Calculated properties

Compound, Space group, Case, Method, Remark, Result
Au, Fm-3m, "Ca migration by the vacancy mechanism, on Au's site, paired with a vacancy of Au", r2SCAN, this method missed its lab check on differences between solutes, Q with thermal equilibrium vacancies 0.76 eV; activation energy of diffusion at a fixed vacancy concentration 0.33 eV
IrSi, Pnma, "Zr migration by the vacancy mechanism, on Ir's site, paired with a vacancy of Ir, axes b < a < c, rich limits set by the pure elements or spontaneous vacancies, ignoring other compounds", optB86b-vdW on r2SCAN geometries, the same calculation in r2SCAN missed its lab check; may not be converged with the cell's size; diffusion in real samples may be far faster, "Ea for diffusion, equilibrium cv, Ir-rich 3.75 eV; Ea for diffusion, equilibrium cv, Si-rich 2.45 eV"
orthorhombic molybdenum hemicarbide, #60, "vacancy-mediated Cr diffusion, on the Mo site, paired with a V_Mo, axes a < c < b, rich limits from the pure elements or spontaneous vacancy formation, competing phases ignored", RPBE on r2SCAN geometries, the same calculation in r2SCAN missed its lab check; diffusion in real samples may be far faster, "Ea for diffusion, equilibrium cv, Mo-rich 4.92 eV; Ea for diffusion, equilibrium cv, C-rich 4.65 eV"
Nb, Im-3m, "K migration by the vacancy mechanism, on Nb's site, paired with a vacancy of Nb", r2SCAN, this method missed its lab check on differences between solutes, Q with thermal equilibrium vacancies 2.66 eV; activation energy of diffusion at a fixed vacancy concentration -0.13 eV